First-principles data

Calculations on tetragonal BaO2 (space group I4/mmm) (+0.8% biaxial strain in the (100) plane) with PBE0@PBE yield a calculated VBM–CBM gap of 4.67 eV.
Calculations on Cs2PbSnCl6 (space group P4/m) (-3% uniaxial strain along [110], other dimensions held) with PET-OMAD-S+D3(BJ) (machine-learned potential) yield a strain energy of 4.005 meV/atom and a uniaxial tensile stress (negative in compression) of -1.339 GPa.
Calculations on ordered Ge1.5Si1.5N4 (space group Pm) (-0.8% biaxial strain in the (010) plane) with PET-MAD-S 1.6 (machine-learned potential) yield a strain energy of 2.220 meV/atom and a ⟨σ∥⟩ (tension positive) of -3.935 GPa.
Calculations on La2Lu2N3F3 (space group Pm) (+1% biaxial strain in the (001) plane) with r2SCAN yield a volume of 15.9 Å³/atom.